Calculated properties

## slab model of the orthorhombic Pbcn HfO2 (111) surface (free-standing, 5 cation layers), indexed on a 4.9 × 5.7 × 5.2 Å cell, bare
r²SCAN+rVV10 results
remark: not checked against measurements
cation layer 1–2 spacing (surface layer = 1, avg. of both sides): 3.018 Å
cation layer 2–3 spacing (surface layer = 1, avg. of both sides): 3.029 Å

## M-phase (P21/c) ZrO2 (010) film with 6 layers of metal ions and vacuum on both sides, with 2 HCl taken up on each face per 27 Å² cell
r²SCAN+rVV10 results
remark: not checked against measurements
cation layer 1–2 spacing (surface layer = 1, avg. of both sides): 2.611 Å
cation layer 2–3 spacing (surface layer = 1, avg. of both sides): 2.625 Å
cation layer 3–4 spacing (surface layer = 1, avg. of both sides): 2.615 Å

## free-standing (100) slab of polar orthorhombic (Pca21) Hf0.5Zr0.5O2 with 12 cation layers, polar axis c, Hf and Zr in alternate planes, bare
r²SCAN+rVV10 results
remark: not checked against measurements
interlayer separation Δz between cation planes 1 and 2 (plane 1 at the positive polar surface): 2.653 Å
interlayer separation Δz between cation planes 2 and 3 (plane 1 at the positive polar surface): 2.644 Å
interlayer separation Δz between cation planes 3 and 4 (plane 1 at the positive polar surface): 2.633 Å
interlayer separation Δz between cation planes 4 and 5 (plane 1 at the positive polar surface): 2.628 Å
interlayer separation Δz between cation planes 5 and 6 (plane 1 at the positive polar surface): 2.626 Å
interlayer separation Δz between cation planes 6 and 7 (plane 1 at the positive polar surface): 2.626 Å